Q: What does r2SCAN give for LiTi<sub>2</sub>O<sub>4</sub> spinel?
A: The 1/α at 30.4 nm (TDDFT) is 11.6 nm, the 1/α at 58.4 nm (TDDFT) is 9.6 nm, the TD-DFT reflectivity R at λ = 30.4 nm is 1.11 % and the TD-DFT reflectivity R at λ = 58.4 nm is 5.4 %.

Task: estimate the DD-r2SCANH with spin-orbit coupling result for CoSbS (cobalt antimony sulfide) (P2<sub>1</sub>3, no. 198).
Answer: calculated bandgap energy 1.02 eV
Experiment gives CoSbS (pararammelsbergite type, Pbca) a band gap of 0.5 eV (thermal gap, from data above 600 K, resistivity vs temperature).

Task: estimate the HSE06 with spin-orbit coupling where it matters result for Bi3B5O12 (Pnma).
Answer: CBM effective mass 2.48 m0

Q: What does PBEsol give for Hf<sub>2</sub>Zr<sub>2</sub>O (P4/mmm, no. 123)?
A: The net magnetization is 0.00 Bohr magnetons per atom.

Task: estimate the r2SCAN result for the (0001) surface of alpha-Si3N4 (P31c).
Answer: surface energy 2.76 J m⁻²
In experiments on Si3N4 (phase not stated), the mean surface energy is 1.8 J/m² (clean powder surface).

Task: estimate the derived from AMSET without the carriers' screening of phonons (r2SCAN's bands fitted to HSE06's, with spin-orbit coupling), and from the phonons' Boltzmann equation (r2SCAN+rVV10) result for ordered GeSe<sub>0.875</sub>S<sub>0.125</sub> (P-1, no. 2).
Answer: dimensionless figure of merit at 600 K, optimized over hole concentration, with the phonon thermal conductivity scaled from 300 K 0.397

Task: estimate the r2SCAN result for Sr<sub>2</sub>Ag<sub>5</sub>Ga<sub>5</sub> (Pmmm, no. 47).
Answer: relative spread of the superconducting gap over the Fermi surface (r2SCAN, with any SOC correction) 71 %, clean-limit London penetration depth (r2SCAN, with any spin-orbit correction) 45 nm, ξ<sub>clean</sub> (r²SCAN, incl. spin-orbit coupling correction, if any) 315 nm, r2SCAN λ⟨ω²⟩ with spin-orbit correction where applied 81 meV² and ω<sub>log</sub> (r2SCAN, with any SOC correction) 9.5 meV

Task: estimate the r2SCAN result for the (114) surface of ScMn2Ga5 (I4/mmm).
Answer: surface energy 1.14 J m⁻²

Q: What does HSE06 give for LiScSiO4 (Pnma)?
A: The calculated E<sub>g</sub>^dir is 6.69 eV.

Q: What does r2SCAN+U give for ZnCrTi(PO<sub>4</sub>)<sub>3</sub> (R3c, no. 161)?
A: The MFP above which phonons contribute half of κ<sub>L</sub> at 300 K from the Boltzmann transport equation with r²SCAN+U is 15.6 nm and the Γ<sub>4ph</sub>/Γ<sub>total</sub> of heat-carrying phonons at 300 K (r2SCAN+U, BTE) is 16.9 %.

Q: What does HSE06 give for InAsTe<sub>3</sub> (P2<sub>1</sub>/m, no. 11)?
A: The calculated bandgap energy is 0.10 eV.

Task: estimate the HSE06 result for CaSc<sub>2</sub>O<sub>4</sub> (calcium scandate) (Pmmn, no. 59).
Answer: calculated bandgap energy 5.34 eV

Q: What does r2SCAN, Reuss's bound at 300 K give for FeCo<sub>7</sub> (Im-3m, no. 229)?
A: The bulk modulus (Reuss bound) at 300 K calculated with r²SCAN is 202.3 GPa.

Q: What does HSE06 with spin-orbit coupling where it matters, over all directions give for ZnGaON (Pmc2<sub>1</sub>, no. 26)?
A: The CBM effective mass is 0.21 m0.

Q: What does r2SCAN give for clinohedrite (CaZnSiO<sub>4</sub>·H<sub>2</sub>O)?
A: The E<sub>form</sub> is -2.29 eV per atom.

Task: estimate the G0W0 from r2SCAN result for quadruple perovskite SrCu<sub>3</sub>Sn<sub>4</sub>O<sub>12</sub> (start: r²SCAN).
Answer: G0W0 quasiparticle band gap (r2SCAN starting point) 2.95 eV, minimum spin-conserving direct band gap (r2SCAN+G0W0) 2.95 eV, energy separation between spin-up and spin-down conduction band edges from one-shot GW on r2SCAN 0.08 eV and energy separation between the spin-up and spin-down valence band maxima in single-shot GW starting from r2SCAN 0.46 eV

Q: What does DD-RSH-CAM with spin-orbit coupling give for ZrOSe (P2<sub>1</sub>3, no. 198)?
A: The calculated bandgap energy is 2.96 eV.

Q: What does r2SCAN give for RuAl<sub>2</sub> (I4/mmm, no. 139)?
A: The bulk elastic modulus is 185 GPa.

Q: What does HSE06 give for BiSb<sub>3</sub>F<sub>20</sub> (C2, no. 5)?
A: The N<sub>v</sub>*K* (electrons, HSE06) is 0.7, the HSE06 electron effective mass along the lightest direction is 2.18 m0, the effective mass m* of electrons along the axis of largest mass from the HSE06 hybrid functional is 3.51 m0, the smallest HSE06-calculated vertical energy difference between the electron band and the next band near the CB edge is 2.22 eV, the assured n-type complexity factor calculated with the HSE06 hybrid functional is 0.7 and the assured m*<sub>DOS</sub>,e (HSE06) is 2.25 m0.

Task: estimate the PBEsol against the same mixture relaxed again result for Sc<sub>3</sub>ZrO (Cm, no. 8) (compare: mixture).
Answer: energy above the competing phase assemblage at the GGA-PBEsol level 0.0 meV per atom

Q: What does a photodiode's simulation (drift-diffusion, with HSE06's gap and carriers and r2SCAN+rVV10's spectrum) give for ordered W<sub>0.875</sub>Mo<sub>0.125</sub>Se<sub>2</sub> (P-6m2, no. 187) (remark: for evenly absorbed light, since the calculation absorbs none)?
A: The photodetector bandwidth is 49.35 GHz and the saturation current density J<sub>sat</sub> is 27014.7 A/cm².

Q: What does r2SCAN+rVV10 give for ordered In<sub>0.75</sub>Al<sub>0.25</sub>Bi (P-43m, no. 215)?
A: The net magnetization is 0.00 Bohr magnetons per atom.

Q: What does the bands' velocities (r2SCAN, with PBEsol's spin-orbit correction) give for HfZr2N3 (P-3m1)?
A: The ħω_p (r2SCAN, incl. any SOC correction) is 8.09 eV.

Task: estimate the r2SCAN+rVV10 result for the (120) face of Li<sub>5</sub>AsS<sub>4</sub>Br<sub>2</sub> (Amm2, no. 38) (remark: perhaps lowered by a distortion).
Answer: surface energy 0.36 J m⁻²